Computed values

When NiAs-type MgSe (+1% biaxial strain in the (0001) plane) is calculated with WC, the ΔE vs. the undeformed cell is 1.771 meV/atom and the half-trace of the in-plane stress tensor (compression negative) is 1.425 GPa.
We ran PET-OMat-S (machine-learned potential) on Hf2CSn MAX phase (P63/mmc, no. 194) (+4.5% shear strain between [1-100] and [0001]) and found that its ΔE vs. the undeformed cell is 10.49 meV/atom and its stress in shear is 4.220 GPa.
We ran optB88-vdW on delafossite ScCuO2 (R-3m) (+1.5% biaxial strain in the (11-20) plane, other dimensions held) and found that its ΔE vs. the undeformed cell is 6.035 meV/atom and its half-trace of the in-plane stress tensor (compression negative) is 5.353 GPa.
We ran PET-OMAD-S (machine-learned potential) on antifluorite Li2O (+2.4% uniaxial strain along [110], other dimensions held) and found that its ΔE vs. the undeformed cell is 2.271 meV/atom and its applied uniaxial stress (σ > 0 for tension) is 3.723 GPa.
When Ba3HfZrTiO9 (P3m1) (+1% biaxial strain in the (0001) plane) is calculated with optB88-vdW, the ΔE vs. the undeformed cell is 2.961 meV/atom and the half-trace of the in-plane stress tensor (compression negative) is 3.281 GPa.
We ran GGA-PBEsol on NaLuS2 (R-3m, no. 166) (+3% biaxial strain in the (0001) plane) and found that its ΔE vs. the undeformed cell is 14.41 meV/atom and its half-trace of the in-plane stress tensor (compression negative) is 3.506 GPa.
When ScAl3N4 (R3m, no. 160) (-0.75% biaxial strain in the (0001) plane) is calculated with PET-MAD-S 1.6 (machine-learned potential), the ΔE vs. the undeformed cell is 1.785 meV/atom and the half-trace of the in-plane stress tensor (compression negative) is -3.346 GPa.
We ran HSE on Au2In2Sb (P-3m1) (-3% uniaxial strain along [11-20]) (remark: doubtful: the k-mesh, or the interpolation on it, may be too coarse) and found that its ΔE vs. the undeformed cell is -2.209 meV/atom and its applied uniaxial stress (σ > 0 for tension) is 0.272 GPa.
When V2MoO8 (Cmm2, no. 35) (+1% uniaxial strain along [100]) is calculated with GGA-PBEsol, the ΔE vs. the undeformed cell is 0.892 meV/atom and the applied uniaxial stress (σ > 0 for tension) is 2.214 GPa.
When Hg3SSe2 (P3m1, no. 156) (-1.6% uniaxial strain along [11-20]) is calculated with PET-MAD-S 1.6 (machine-learned potential), the ΔE vs. the undeformed cell is 0.885 meV/atom and the applied uniaxial stress (σ > 0 for tension) is -0.593 GPa.
When scheelite-type ScVO4 (-1.5% biaxial strain in the (001) plane) is calculated with vdW-DF2, the ΔE vs. the undeformed cell is 4.631 meV/atom and the half-trace of the in-plane stress tensor (compression negative) is -4.542 GPa.
When InSiS3 (P-31m, no. 162) (-0.5% biaxial strain in the (0001) plane) is calculated with vdW-DF3-opt2, the ΔE vs. the undeformed cell is 0.584 meV/atom and the half-trace of the in-plane stress tensor (compression negative) is -0.762 GPa.
We ran GGA-PBEsol on InAl3As4 (P-43m, no. 215) (+1.6% uniaxial strain along [001], other dimensions held) and found that its ΔE vs. the undeformed cell is 1.877 meV/atom and its applied uniaxial stress (σ > 0 for tension) is 1.577 GPa.
When Pb3Sn2Se4Te (R3m, no. 160) (+4.5% shear strain between [0001] and [1-100]) is calculated with r²SCAN (remark: doubtful: the cells may differ in a second way, such as a distortion that only some of them made, so their differences needn't come from the stated change), the ΔE vs. the undeformed cell is 4.849 meV/atom and the stress in shear is 1.526 GPa.
We ran DFT-LDA on Ag4AuSn (C2) (-2.4% uniaxial strain along [001]) (remark: doubtful) and found that its ΔE vs. the undeformed cell is 3.375 meV/atom.
We ran GGA-PBEsol on Pb5S4Te (R-3m, no. 166) (-2% biaxial strain in the (11-20) plane) and found that its ΔE vs. the undeformed cell is 7.381 meV/atom and its half-trace of the in-plane stress tensor (compression negative) is -2.249 GPa.
When MoO3 (P63, no. 173) (+2.4% biaxial strain in the (10-10) plane) is calculated with r2SCAN+SOC, the ΔE vs. the undeformed cell is 7.785 meV/atom and the half-trace of the in-plane stress tensor (compression negative) is 4.058 GPa.
When Al3PSb2 (Imm2, no. 44) (+4.5% biaxial strain in the (001) plane, other dimensions held) is calculated with r²SCAN, the ΔE vs. the undeformed cell is 44.18 meV/atom and the half-trace of the in-plane stress tensor (compression negative) is 5.468 GPa.
We ran GGA-PBEsol on Mg2HfTiN4 (P2/m, no. 10) (+1% uniaxial strain along [001]) and found that its ΔE vs. the undeformed cell is 1.315 meV/atom and its applied uniaxial stress (σ > 0 for tension) is 4.223 GPa.
We ran r²SCAN on KAlSbH (R3m) (+2% biaxial strain in the (0001) plane) and found that its ΔE vs. the undeformed cell is 5.523 meV/atom and its half-trace of the in-plane stress tensor (compression negative) is 1.634 GPa.
When SrRu2O6 (P-31m, no. 162) (+1.6% biaxial strain in the (10-10) plane) is calculated with r2SCAN+rVV10, the ΔE vs. the undeformed cell is 2.478 meV/atom and the half-trace of the in-plane stress tensor (compression negative) is 1.934 GPa.
We ran r²SCAN on NaLiAg2HfS4 (P-42m, no. 111) (-1% biaxial strain in the (001) plane) and found that its ΔE vs. the undeformed cell is 1.154 meV/atom and its half-trace of the in-plane stress tensor (compression negative) is -0.755 GPa.
We ran r²SCAN on CdB2O4 (Cccm, no. 66) (+1.6% uniaxial strain along [100]) and found that its ΔE vs. the undeformed cell is 3.472 meV/atom and its applied uniaxial stress (σ > 0 for tension) is 7.427 GPa.
We ran PET-MAD-S 1.6 (machine-learned potential) on MoPtAl2 (P4/mmm, no. 123) (-3% biaxial strain in the (001) plane) and found that its ΔE vs. the undeformed cell is 28.85 meV/atom and its half-trace of the in-plane stress tensor (compression negative) is -11.68 GPa.
When InAl2P2Sb (Cm) (+1.2% uniaxial strain along [100]) is calculated with r²SCAN, the ΔE vs. the undeformed cell is 1.337 meV/atom and the applied uniaxial stress (σ > 0 for tension) is 1.446 GPa.
We ran r2SCAN+rVV10 on HgGeS (P3m1, no. 156) (+1.2% biaxial strain in the (0001) plane) and found that its ΔE vs. the undeformed cell is 1.501 meV/atom and its half-trace of the in-plane stress tensor (compression negative) is 0.766 GPa.
We ran PET-MAD-S 1.6 (machine-learned potential) on AuCuF6 (R-3, no. 148) (+1.5% shear strain between [0001] and [11-20]) and found that its ΔE vs. the undeformed cell is 0.327 meV/atom and its stress in shear is 0.463 GPa.
We ran PET-MAD-S 1.6 (machine-learned potential) on BaHgAsH (P4/nmm) (-1.5% biaxial strain in the (001) plane) and found that its ΔE vs. the undeformed cell is 1.328 meV/atom and its half-trace of the in-plane stress tensor (compression negative) is -0.652 GPa.
When fluorite-type PtAl2 (Fm-3m, no. 225) (+1.12% shear strain between [001] and [110]) is calculated with MEAM (force field), the ΔE vs. the undeformed cell is 0.667 meV/atom and the stress in shear is 1.083 GPa.
When Mg2Zn2SSe3 (P3m1, no. 156) (-2% uniaxial strain along [11-20]) is calculated with SevenNet-0 (machine-learned potential), the ΔE vs. the undeformed cell is 1.690 meV/atom and the applied uniaxial stress (σ > 0 for tension) is -1.114 GPa.
We ran GFN1-xTB (tight binding) on zinc-blende InP (F-43m) (-2% biaxial strain in the (110) plane) and found that its ΔE vs. the undeformed cell is 7.459 meV/atom and its half-trace of the in-plane stress tensor (compression negative) is -2.254 GPa.
We ran GGA-PBEsol on In3Al2N2P3 (R3m) (+2.4% uniaxial strain along [1-100], other dimensions held) and found that its ΔE vs. the undeformed cell is 4.956 meV/atom and its applied uniaxial stress (σ > 0 for tension) is 3.403 GPa.